{"compound": "TaPt2Ni", "space_group": "I4/mmm", "method": "MACE-MPA-0 (machine-learned potential)", "bulk modulus B0 [GPa]": 275}
{"compound": "FeIr4Al3", "space_group": "P4/mmm, tetragonal", "method": "PBEsol", "bulk modulus B0 [GPa]": 250}